Calculated properties

According to HSE06, the carbon–tin complex (C<sub>O</sub>–Sn<sub>Hf</sub>) in baddeleyite-type hafnium dioxide (O site in a shell of 3 Hf, mean radius 2.08 Å, charge states 0 and -1 with net moments of 2 μB and 1 μB respectively, the -1 state being metastable) (remark: one charge is never the lowest (negative U); the spin is unsure; such energies were too low in their lab check) has a vertical emission energy if radiative (electron capture at charge 0) of 1.50 eV and a vertical photoionization energy (electron release from charge -1) of 3.59 eV.
At the r²SCAN level, diffusion of the pair of substitutional Sb and a vacancy on Si sites along the (101) twin boundary in MnP-type NiSi (remark: not checked against measurements) shows a migration barrier (along [010]) of 1.40 eV, a migration barrier (along [-101]) of 1.43 eV, a migration barrier in the easiest direction minus the bulk's of -0.08 eV and a migration barrier in the easiest direction minus the bulk's, plus the segregation energy of -0.45 eV.
According to ωB97X-D3(BJ), gaseous Nb(tBu)Cl4 (name: (tert-butyl)tetrachloroniobium) has a Hirshfeld charge on the Nb atom of 0.74 e, a Hirshfeld charge on the tert-butyl ligand of -0.02 e, a least positive Hirshfeld charge on one Cl atom of -0.20 e and a most positive Hirshfeld charge on one Cl atom of -0.16 e.
According to PBEsol on r2SCAN geometries, a knocked-on aluminum atom in aluminium antimonide (AlSb) [#216] (PKA coordinated by 4 Sb, 144-atom supercell, 0 K, recoil about 3° off [110] and 38° from the direction to a bonded neighbor, impact parameter 0.2 Å with the Al atom 4.4 Å ahead, single trajectory, PKA energy 11.9 eV) (remark: not checked against measurements) has a potential energy over the perfect crystal's (at the trajectory's highest frame) of 8.37 eV.
According to ωB97M-V/C-PCM//B3LYP-D4 with no outer waters and a literature proton hydration energy, [RhCl(H2O)5]2+ = [RhCl(OH)(H2O)4]+ + H+ (aqueous) (remark: the same calculation in ωB97M-V/SMD missed its lab check) has a pKa at 25 °C of -6.9.
According to PBEsol, grain-boundary diffusion of Cu in the fcc Rh Σ5 (001) twist boundary (remark: the same calculation in r2SCAN missed its lab check; may depend on the cell's width) has a migration barrier of the Cu interstitial or interstitialcy (along [310]) of 0.61 eV and a migration barrier of the Cu interstitial or interstitialcy (along [-130]) of 0.61 eV.
At the r2SCAN+rVV10 level, the etch step *Ta + *OH + HCl(g) → *Ta-Cl + H2O(g) (HCl turning OH into H2O) on amorphous Ta<sub>2</sub>O<sub>5</sub> surface bearing 4.7 OH per square nanometre (cell area 1.27 nm²) (remark: not checked against measurements; a barrierless path may exist; a better way to the gas may need less; a higher saddle may lie on the way; one patch of a glass that a learned potential made; the saddle covers only a later part of the step; the surface is metastable, as it has a lower form) shows an overall barrier (largest rise from any state to a later one, desorption included) of 1.62 eV.
According to r2SCAN+rVV10, the reaction O-H* + Y(EtCp)3 → O-Y(EtCp)2* + EtCpH (first ligand exchange) on hydroxylated bixbyite Y2O3(111), with 3.1 bridging OH per nm² (1.94 nm² cell) has a zero-point correction to the transition-state energy (relative to the separated reactants) of -0.15 eV and a zero-point correction to the reaction energy (from the separated reactants to the separated products) of -0.01 eV.
At the DD-r2SCAN level, the germanium–silicon complex (Ge<sub>Si</sub>–Si<sub>i</sub>) in diamond cubic elemental silicon (μ<sub>tot</sub>(q = +2) = 0 μB, μ<sub>tot</sub>(q = +1) = 1 μB) (remark: one charge is never the lowest (negative U)) shows a transition level above valence band (+2/+1) of 0.63 eV and a transition level below conduction band (+2/+1) of 0.52 eV.
At the ωB97M-V/SMD//B3LYP-D4 level, Y-O bond breaking by HF(aq) in Y<sub>2</sub>O<sub>3</sub> modeled as an Y(OH)<sub>2</sub>(H<sub>2</sub>O)-OY(OH)<sub>2</sub>(H<sub>2</sub>O) cluster (explicit solvation by 3 further H2O, 1 mol dm⁻³ etchant, mechanism in which the metal first coordinates the new ligand) (remark: this method missed its lab check; includes the metal's uptake of water; the metal may hold too few waters; forms with a further bridge, which can be much lower, were left out) shows a Gibbs energy of the product complex relative to the separated reactants (25 °C) of -102.1 kJ/mol.
At the r2SCAN on r2SCAN+rVV10 geometries level, a C atom (in a molecule with no bond to the surface; bonded to 2 H, C and P; one of 3 alike) of intact adsorbed PEt3 on α-cristobalite SiO2(101) with 4.9 single silanols per nm² (coverage 0.61 per nm²) shows a Bader charge of C (ground state) of -0.54 e, a Bader charge of C (with the core hole, counting its charge) of -1.32 e, an adsorbate's gain of Bader electrons with the core hole (which overstates the charge transfer) of 0.07 and a range of the initial-state C 1s shifts over the like atoms (highest less lowest) of 0.20 eV.
According to B3LYP-D4/C-PCM, the aqueous cleavage of the Si-N bond of Si(CH3)3-NHSiH3 (a cluster model of SiCN) by H2PO4⁻ (3 further explicit waters, etchant at 1 mol/L, direct path with no adduct) (remark: this method missed its lab check; ωB97M-V's Si-N barriers are far below those from measured etch rates) has a Gibbs energy rise at 25 °C (between the two points that set ωB97M-V's barrier) of 83.9 kJ/mol.